KWN2F [P4/mmm] by PET-MAD-S 1.6 (machine-learned potential) -> formation energy -1.0 eV/atom
NaAu5 [P6/mmm] by PBEsol (remark: doubtful: it includes the strain energy of another functional's geometry) -> formation energy -0.2 eV/atom